Task: estimate the the study of a defect (r2SCAN+rVV10, along one configuration coordinate) result for magnesium-site lithium (Li$_\text{Mg}$) in CaMgAsI [#166].
Answer: HR factor of the defect 12.2 and acceptor-related photoluminescence bandwidth (room temperature) 0.35 eV